Calculated properties

According to DFT (r2SCAN), a Zn atom (bonded to 4 O; 3.95 Å from the defect) at an O vacancy holding two H (charge +2; as one H on metal and a hydroxyl; the missing O was bonded to 2 Ga and 1 Zn; nearest metals Zn at 1.7 Å, Ga at 1.8 Å, Ga at 3.0 Å, Ga at 3.1 Å and Ga at 3.6 Å) in amorphous Ga-Zn oxide (Ga:Zn = 1:1) (remark: such values missed their lab check; a learned potential made the glass; includes a lasting rearrangement of the glass) has a nuclear quadrupole coupling constant C_Q of ⁶⁷Zn of 21.9 MHz and an electric field gradient asymmetry parameter of 0.61.
According to LAK on r2SCAN geometries, a Zn atom (bonded to 4 O; 2.37 Å from the defect) at interstitial H (charge -1; as H on metal; nearest metals Zn at 1.6 Å, In at 1.8 Å, Zn at 2.4 Å, Zn at 2.9 Å and Zn at 3.1 Å) in amorphous oxide of In and Zn in the atomic ratio 1:2 (remark: such values missed their lab check; a learned potential made the glass; usually not the lowest form at this charge) has a nuclear quadrupole coupling constant C_Q of ⁶⁷Zn of 16.8 MHz.
According to LAK on r2SCAN geometries, a Zn atom (bonded to 4 O at 1.90 to 2.06 Å) in amorphous In-Ga-Zn oxide (In:Ga:Zn = 2:1:3) (defect-free, quenched sample 4) (remark: such values missed their lab check; a learned potential made the glass) has a nuclear quadrupole coupling constant C_Q of ⁶⁷Zn of 11.5 MHz.
At the LAK on r2SCAN geometries level, a Zn atom (bonded to 4 O at 1.94 to 2.03 Å) in non-crystalline In–Ga–Zn oxide with [In]:[Ga]:[Zn] = 2:1:2 (no defects, quench #5) (remark: such values missed their lab check; a learned potential made the glass) shows a nuclear quadrupole coupling constant C_Q of ⁶⁷Zn of 26.8 MHz.
At the LAK on r2SCAN geometries level, a Zn atom (bonded to 4 O; 2.41 Å from the defect) at interstitial H (charge +1; as a hydroxyl; nearest metals Ga at 2.2 Å, Zn at 2.4 Å, Ga at 2.7 Å, In at 2.8 Å and In at 2.9 Å) in non-crystalline In–Ga–Zn oxide with [In]:[Ga]:[Zn] = 1:4:1 (remark: such values missed their lab check; a learned potential made the glass) shows a nuclear quadrupole coupling constant C_Q of ⁶⁷Zn of -20.0 MHz.
According to DFT (r2SCAN), a Zn atom (bonded to 4 O; 3.07 Å from the defect) at an O vacancy holding two H (charge +2; as one H on metal and a hydroxyl; the missing O was bonded to 2 In and 2 Zn; nearest metals In at 1.9 Å, Zn at 2.1 Å, Zn at 2.2 Å, Ga at 3.1 Å and In at 3.2 Å) in non-crystalline In–Ga–Zn oxide with [In]:[Ga]:[Zn] = 1:1:4 (remark: such values missed their lab check; a learned potential made the glass) has a nuclear quadrupole coupling constant C_Q of ⁶⁷Zn of 15.7 MHz and an electric field gradient asymmetry parameter of 0.66.
According to DFT (r2SCAN), a Zn atom (bonded to 3 O and 1 H; to 4 O without the defect; 1.93 Å from the defect) at an O vacancy holding two H (charge 0; as two H on metals; the missing O was bonded to 1 In and 3 Zn; nearest metals In at 2.0 Å, Zn at 2.1 Å, Zn at 2.1 Å, Zn at 2.3 Å and In at 3.3 Å) in amorphous In-Zn oxide (In:Zn = 1:3) (remark: such values missed their lab check; a learned potential made the glass) has a nuclear quadrupole coupling constant C_Q of ⁶⁷Zn of 29.0 MHz and an electric field gradient asymmetry parameter of 0.38.
According to HSE06 on r2SCAN geometries, a Zn atom (bonded to 4 O; 3.76 Å from the defect) at two interstitial H from a split H2 (charge 0; as one H on metal and a hydroxyl; the metals nearest to either H are Zn at 1.7 Å, Zn at 1.8 Å, Ga at 2.3 Å, Zn at 2.5 Å and In at 2.7 Å) in amorphous In-Ga-Zn oxide (In:Ga:Zn = 1:3:6) (remark: such values missed their lab check; a learned potential made the glass) has a nuclear quadrupole coupling constant C_Q of ⁶⁷Zn of -18.9 MHz.
According to LAK on r2SCAN geometries, a Zn atom (bonded to 4 O at 1.91 to 2.07 Å) in amorphous oxide of Ga and Zn in the atomic ratio 2:1 (no defects, quench #8) (remark: such values missed their lab check; a learned potential made the glass) has a nuclear quadrupole coupling constant C_Q of ⁶⁷Zn of -14.8 MHz.
According to LAK on r2SCAN geometries, a Zn atom (bonded to 5 O at 1.99 to 2.13 Å) in amorphous oxide of Ga and Zn in the atomic ratio 1:2 (no defects, quench #3) (remark: such values missed their lab check; a learned potential made the glass) has a nuclear quadrupole coupling constant C_Q of ⁶⁷Zn of -10.6 MHz.
At the LAK on r2SCAN geometries level, a Zn atom (bonded to 4 O at 1.95 to 2.02 Å) in amorphous In-Zn oxide (In:Zn = 1:5) (defect-free, quenched sample 3) (remark: such values missed their lab check; a learned potential made the glass) shows a nuclear quadrupole coupling constant C_Q of ⁶⁷Zn of 12.6 MHz.
According to HSE06 on r2SCAN geometries, a Zn atom (bonded to 4 O; 3.43 Å from the defect) at an O vacancy (charge 0; the missing O was bonded to 1 Ga and 3 Zn; nearest metals Zn at 1.4 Å, Zn at 1.8 Å, Zn at 1.9 Å, Ga at 3.0 Å and Zn at 3.4 Å) in amorphous oxide of Ga and Zn in the atomic ratio 1:5 (remark: such values missed their lab check; a learned potential made the glass; includes a lasting rearrangement of the glass) has a nuclear quadrupole coupling constant C_Q of ⁶⁷Zn of 20.0 MHz.
According to r2SCAN with semicore states, a Zn atom (bonded to 5 O at 1.92 to 2.40 Å) in amorphous In-Ga-Zn oxide (In:Ga:Zn = 5:1:6) (defect-free, quenched sample 7) (remark: such values missed their lab check; a learned potential made the glass; the sign means little, as η is near 1) has a nuclear quadrupole coupling constant C_Q of ⁶⁷Zn of 11.7 MHz.
At the r2SCAN with semicore states level, a Zn atom (bonded to 4 O at 1.89 to 2.09 Å) in amorphous oxide of In and Zn in the atomic ratio 5:1 (no defects, quench #6) (remark: such values missed their lab check; a learned potential made the glass) shows a nuclear quadrupole coupling constant C_Q of ⁶⁷Zn of -18.9 MHz.
At the LAK on r2SCAN geometries level, a Zn atom (bonded to 4 O; 2.49 Å from the defect) at an O vacancy holding one H (charge -1; as H on metal; the missing O was bonded to 1 In, 2 Ga and 1 Zn; nearest metals Ga at 1.6 Å, Ga at 1.8 Å, Zn at 2.5 Å, In at 2.8 Å and Ga at 3.3 Å) in non-crystalline In–Ga–Zn oxide with [In]:[Ga]:[Zn] = 2:3:1 (remark: such values missed their lab check; a learned potential made the glass; metals trap two of the electrons, and in HSE06 such forms are almost never as stable as charge +1) shows a nuclear quadrupole coupling constant C_Q of ⁶⁷Zn of 37.7 MHz.
At the DFT (r2SCAN) level, a Zn atom (bonded to 4 O; 2.98 Å from the defect) at interstitial H (charge +1; as a hydroxyl; nearest metals In at 2.7 Å, Zn at 2.9 Å, In at 3.0 Å, Zn at 3.0 Å and In at 3.0 Å) in non-crystalline In–Ga–Zn oxide with [In]:[Ga]:[Zn] = 2:2:1 (remark: such values missed their lab check; a learned potential made the glass; includes a lasting rearrangement of the glass; the sign means little, as η is near 1) shows a nuclear quadrupole coupling constant C_Q of ⁶⁷Zn of -23.6 MHz and an electric field gradient asymmetry parameter of 0.99.